First-principles data

Ga4Al3InSb8 in P3m1; GGA-PBE; formation energy referenced to the P3m1 phases of GaAlSb2 and GaInSb2 0.414 meV per atom